DFT results

## Al1 As3 Ga1 In2 N1 (Aem2, #39)
PET-OMat-S (machine-learned potential) results
In2Al2NAs3–In2Ga2NAs3 mixing energy (Pmm2 endmembers as reference): 0.890 meV per atom